Simulation summary

Task: estimate the DFT (PBEsol) result for rhombohedral KYIn2Cl6 (R3).
Answer: K0 14 GPa

Task: estimate the PET-OMAD-S (machine-learned potential) result for tetragonal GaAl3Sb4 (P-4m2).
Answer: K0 47 GPa

Q: What does DFT (PBEsol) give for orthorhombic Sc4PdAu3Ag4 (Imm2)?
A: The K0 is 121 GPa.

Task: estimate the DFT (PBEsol) result for Ga3Al3Sb4As2 (P3m1).
Answer: K0 58 GPa

Task: estimate the r2SCAN meta-GGA result for monoclinic Ga5P3As2 (Cm).
Answer: K0 81 GPa

Q: What does HSE06 hybrid DFT give for IrPd (P-6m2)?
A: The K0 is 285 GPa.

Q: What does DFT (PBEsol) give for BaAuGe2 (R-3m)?
A: The K0 is 62 GPa.

Q: What does r2SCAN meta-GGA give for NiPt2Te6 (R-3)?
A: The K0 is 42 GPa.

Q: What does PET-MAD-S 1.6+D3(BJ) (machine-learned potential) give for tetragonal Mg2AgInTe4 (I-42m)?
A: The K0 is 39 GPa.

Task: estimate the PET-MAD-S 1.6 (machine-learned potential) result for cubic Au3VSe4 (P-43m).
Answer: K0 28 GPa

Task: estimate the DFT-LDA result for triclinic CdHgZn2Se3Te (P1).
Answer: K0 60 GPa

Task: estimate the DFT-LDA result for MgCdSi2P4 (I-4).
Answer: K0 84 GPa

Task: estimate the PET-OMat-S (machine-learned potential) result for Ta5Cu (C2/m).
Answer: K0 185 GPa

Q: What does HSE06 hybrid DFT give for tetragonal Ti2Pt2NiCuAl2 (P-4m2)?
A: The K0 is 185 GPa.

Task: estimate the r2SCAN meta-GGA result for cubic Ba2ZrGeO6 (Fm-3m).
Answer: K0 175 GPa

Task: estimate the DFT (PBEsol) result for orthorhombic Ca6SiGeO2 (Imm2).
Answer: K0 63 GPa

Q: What does DFT (PBEsol) give for monoclinic Cd5S4Se (Cm)?
A: The K0 is 59 GPa.

Task: estimate the Stillinger-Weber (force field) result for tetragonal Hg5S2Se3 (I-4m2).
Answer: K0 58 GPa

Q: What does DFT (PBEsol) give for orthorhombic Ti3Ag5 (Amm2)?
A: The K0 is 124 GPa.

Q: What does PET-OMat-S (machine-learned potential) give for orthorhombic Fe3MnCo2 (Cmmm)?
A: The K0 is 131 GPa.

Task: estimate the DFT (PBEsol) result for orthorhombic TiTaAl2 (Cmmm).
Answer: K0 144 GPa

Q: What does DFT-LDA give for trigonal SnPbGe2Te6 (P312)?
A: The K0 is 31 GPa.

Task: estimate the HSE06 hybrid DFT result for LaYInZn (F-43m).
Answer: K0 55 GPa

Q: What does rVV10 give for tetragonal KCaSb (P4/nmm)?
A: The K0 is 20 GPa.

Task: estimate the DFT (PBEsol) result for hexagonal Sc3Rh2In3 (P-62m).
Answer: K0 103 GPa

Q: What does PET-OMat-S (machine-learned potential) give for tetragonal LaRu2GeSi (I4mm)?
A: The K0 is 120 GPa.

Task: estimate the DFT (PBEsol) result for rhombohedral CaLa2Ru (R-3m).
Answer: K0 25 GPa

Task: estimate the r2SCAN meta-GGA result for cubic Ag3VTe4 (P-43m).
Answer: K0 20 GPa

Q: What does SevenNet-l3i5 (machine-learned potential) give for tetragonal Hg5SSe4 (I4/mmm)?
A: The K0 is 55 GPa.

Q: What does PET-OMat-S (machine-learned potential) give for rhombohedral ZrCu3NiGa (R3m)?
A: The K0 is 136 GPa.

Task: estimate the SevenNet-0 (machine-learned potential) result for orthorhombic CsYLuF7 (Amm2).
Answer: K0 65 GPa

Q: What does DFT (PBEsol) give for In4AsBi3 (Pmm2)?
A: The K0 is 39 GPa.